Crystal  Space group  Functional  Formation energy from the elements [eV atom⁻¹]
intermetallic Mn2Ir  I4/mmm, No. 139  r²SCAN  -0.4